Task: estimate the HSE06@PBE result for the (110) facet of antifluorite dilithium selenide (thickness t = 12.8 Å).
Answer: electron affinity 1.83 eV